MS-B86bl predicts that Ti₂Co₄GaAl (I4̄m2) has a calculated band gap of 0.00 eV.
HSEsol gives LiNbIrAl (P4̄2m) a calculated band gap of 0.00 eV.